Computed values

an Al vacancy near the interface of SiO2 on the polar faces of Al0.25Ga0.75N, 3.9 Å into the Al0.25Ga0.75N from interface 2, the N face, (000-1), of Al0.25Ga0.75N against SiO2, at a site bonded to 4 N; hybrid DFT (HSE06) (remark: one site in one model; a metastable level; the defect moves or rebonds away from this site; not converged with the cell's size; a broken-symmetry spin state; this method missed its lab check); ε(+2/+1) − E_VBM, Al0.25Ga0.75N: 1.17 eV; energy from the +2/+1 defect transition level up to the Al0.25Ga0.75N CBM: 2.55 eV; ε(+2/+1) − E_VBM, a-SiO2: 2.10 eV; E_CBM(a-SiO2) − ε(+2/+1): 5.38 eV
V_Al near the Si3N4/Al0.25Ga0.75N interface on the polar faces of Al0.25Ga0.75N, distance into Al0.25Ga0.75N from interface 1 of 5.8 Å, interface 1 being the metal-polar (0001) face of Al0.25Ga0.75N against Si3N4, neighbours 4 N; DFT (r2SCAN) (remark: one site in one model; a metastable level in HSE06; the defect moves or rebonds away from this site; the same calculation in HSE06 missed its lab check); ε(+3/+2) − E_VBM, Al0.25Ga0.75N: 0.56 eV; ε(+2/+1) − E_VBM, Al0.25Ga0.75N: 0.42 eV; ε(+1/0) − E_VBM, Al0.25Ga0.75N: 0.03 eV
H_i near the Al2O3/Al0.25Ga0.75N(0001) interface, 5.0 Å into the Al0.25Ga0.75N from interface 2, the N face, (000-1), of Al0.25Ga0.75N against Al2O3, bonded to 1 N at charge +1, bonded to 1 Al + 2 Ga at charge -1; hybrid DFT (HSE06) (remark: one site in one model; one charge is only metastable; this method missed its lab check); ε(+1/0) − E_VBM, Al0.25Ga0.75N: 3.90 eV; energy from the +1/0 defect transition level up to the Al0.25Ga0.75N CBM: -0.19 eV; ε(+1/0) − E_VBM, a-Al2O3: 4.95 eV; E_CBM(a-Al2O3) − ε(+1/0): 0.49 eV